First-principles data

Compound & System & Method & Remark & Result \\
\hline
interstitial H in amorphous InGaZnO4 (cooled at 3 K/ps) & 31 sampled sites that can trap electrons, Fermi level at the conduction band minimum & HSE06 (relaxed in HSE06) & a learned potential made the glass & percentage of sites with q = +1 as the lowest-energy charge state 100 % \\
single H substituting for one O in amorphous In–Zn oxide of composition In:Zn = 1:2 & 21 sampled sites that can trap electrons, Fermi level at the conduction band minimum & HSE06 & a learned potential made the glass; not checked against measurements & percentage of sites with q = +1 as the lowest-energy charge state 100 % \\
hydrogen-occupied oxygen vacancy (one H) in a-In-Ga-Zn-O, metal atomic ratio In:Ga:Zn = 3:1:1 & 20 sampled sites that can trap electrons, Fermi level at the conduction band minimum & r2SCAN & a learned potential made the glass; not checked against measurements & percentage of sites with q = +1 as the lowest-energy charge state 100 % \\
H interstitial in amorphous In-Ga-Zn-O (In:Ga:Zn = 1:3:2) & 32 sampled sites that can trap electrons, Fermi level at the conduction band minimum & HSE06 & a learned potential made the glass & percentage of sites with q = +1 as the lowest-energy charge state 100 % \\
hydrogen-occupied oxygen vacancy (one H) in a-In-Ga-Zn-O, metal atomic ratio In:Ga:Zn = 3:2:1 & 23 sampled sites that can trap electrons, Fermi level at the conduction band minimum & HISS & a learned potential made the glass; not checked against measurements & percentage of sites with q = +1 as the lowest-energy charge state 100 % \\
hydrogen-occupied oxygen vacancy (one H) in a-In-Ga-Zn-O, metal atomic ratio In:Ga:Zn = 5:1:6 & 20 sampled sites that can trap electrons, Fermi level at the conduction band minimum & r2SCAN & a learned potential made the glass; not checked against measurements & percentage of sites with q = +1 as the lowest-energy charge state 100 % \\
an O vacancy holding one H in amorphous In-Ga oxide (In:Ga = 1:1) & 24 sampled sites that can trap electrons, Fermi level at the conduction band minimum & HISS & a learned potential made the glass; not checked against measurements & percentage of sites with q = +1 as the lowest-energy charge state 92 %; percentage of sites with q = -1 as the lowest-energy charge state 8 % \\
hydrogen-occupied oxygen vacancy (one H) in a-In-Ga-Zn-O, metal atomic ratio In:Ga:Zn = 1:3:6 & 24 sampled sites that can trap electrons, Fermi level at the conduction band minimum & HSE06 (relaxed in HSE06) & a learned potential made the glass; not checked against measurements & percentage of sites with q = +1 as the lowest-energy charge state 100 % \\
interstitial hydrogen in amorphous indium gallium oxide (In:Ga = 2:1) & 30 sampled sites that can trap electrons, Fermi level at the conduction band minimum & HSE06 (relaxed in HSE06) & a learned potential made the glass & percentage of sites with q = +1 as the lowest-energy charge state 100 % \\
single H substituting for one O in amorphous In–Zn oxide of composition In:Zn = 5:1 & 12 sampled sites that can trap electrons, Fermi level at the conduction band minimum & HISS & a learned potential made the glass; not checked against measurements & percentage of sites with q = +1 as the lowest-energy charge state 100 % \\